Computed values

Task: estimate the DD-r²SCAN + one-dimensional multiphonon theory with HSE06 coupling result for manganese on the boron site in cubic boron nitride (μ_tot(q = +2) = 2 μB, μ_tot(q = +1) = 1 μB) (remark: other routes probably dominate; such values missed their lab check badly, and real capture can be far faster).
Answer: hole trapping cross-section at 300 K, direct multiphonon mechanism, trap charge +1 before capture 1.2e-22 cm²

Task: estimate the optB86b-vdW on r²SCAN geometries result for vacancy-assisted vanadium migration in Al3Ru2 (I4/mmm) (substitutional on the Al site, paired with V_Al) (remark: not checked against measurements; activation energies built on it missed their lab check).
Answer: Em in the (001) plane 1.11 eV, upper bound on the migration barrier for three-dimensional diffusion 3.50 eV and highest saddle-point energy for solute jumps, relative to the most stable solute–vacancy pair 1.11 eV

Task: estimate the HSE06 ΔSCF on r²SCAN+rVV10 geometries result for an O atom (in C10H10O3Sc; bonded to 2 O) of the adsorbed product of the step O-Sc(C5H5)2* + O3 → O-Sc(C5H5)(C5H5O3)* (earlier: ScCp3 binds at O-H and loses Cp as CpH) on SiO2(101) (α-cristobalite, single SiOH: 4.9 nm⁻²) (adsorbate coverage of 0.61 per nm²) (remark: not checked against measurements; the product may have lower forms; less sure, as electrons probably drifted into a level that the hole pulls down).
Answer: ΔEB(O 1s) vs. gaseous O3 (O bonded to 2 O) -7.61 eV

Task: estimate the r2SCAN meta-GGA result for a defect pair of aluminum on the gallium site and the nitrogen self-interstitial in gallium mononitride (charge +3, C3v symmetry, atom: the defect's Al, with 5 N and 3 Ga as neighbours).
Answer: highest single-atom vibrational wavenumber with all other atoms frozen 497 cm-1, middle principal Einstein frequency of the atom with the rest of the lattice held fixed 497 cm-1 and Einstein-oscillator wavenumber ν̃_E for one atom vibrating along its axis of smallest force constant in an otherwise rigid lattice 382 cm-1

Task: estimate the HSE06 hybrid DFT result for Ag on Si's site next to interstitial H in diamond cubic Si (Fd-3m) (charge 0, spin 1, about C3v symmetry, nucleus: Si with 3 Si at 2.32 to 2.33 Å and 1 Ag at 2.44 Å, with the most spin, mean of 3 alike) (remark: not fully relaxed).
Answer: spin density integrated over the atom's Voronoi cell 0.302 electrons, PAW-sphere s spin population of the atom 0.012 electrons, spin-up minus spin-down p occupation in the atom's PAW sphere 0.118 electrons and d-orbital spin population in the atom's PAW sphere 0.003 electrons

Task: estimate the HSE06 hybrid DFT result for Pt on Si's site in 3C-SiC (F-43m) (3C polytype, charge -1, spin 3/2, about Td symmetry, nucleus: C with 4 Si at 1.88 to 1.89 Å, 3.62 Å from the atom with the most spin, mean of 12 alike).
Answer: ¹³C hyperfine tensor eigenvalue with the smallest absolute value 0.48 MHz, middle principal component of the carbon-13 HFC tensor (ordered by magnitude) 0.75 MHz, A(¹³C) principal value (largest in magnitude) 1.18 MHz and core-polarization contribution to the ¹³C isotropic hyperfine coupling constant -0.14 MHz

Q: What does rev-vdW-DF2 give for the reaction Ni(Me-amd)2* → Ni(Me-amd)* + Me-amd* on Al/Ni-terminated NiAl(110) precovered with 12.2 Al per nm² (1.64 nm² cell, Me-amd: N,N'-dimethylacetamidinate) (remark: this method missed its lab check on clean surfaces' barriers; the barrier may be far too high, as the top wasn't joined to the reactant; no saddle, as the path falls straight to the products; further bonds break past the saddle)?
A: The maximum energy along the proposed reaction path, relative to the gas-phase reactant is -4.11 eV.

Q: What does LAK on r²SCAN geometries give for InAlP2 (P-4m2) with 3.12% of the P sites occupied by S (6.8×10²⁰ cm⁻³) (ordered alloy phase, periodic dopants in the neutral charge state, undoped r2SCAN lattice vectors, spin-orbit effects omitted) (remark: the same calculation in HSE06 missed its lab check)?
A: The electron optical mass (pristine host, rigid-band model, same carrier concentration) is 0.462 m_e and the bare plasma frequency ωp of the pristine host under rigid-band n-type doping to the same carrier density is 1.43 eV.